Formula	Space group	Theory	Mean atomic volume [Å³ per atom]
Pt<sub>3</sub>Fe<sub>4</sub>	R3	r2SCAN+rVV10	13.6
InAlPBi	P3m1	r²SCAN	28.7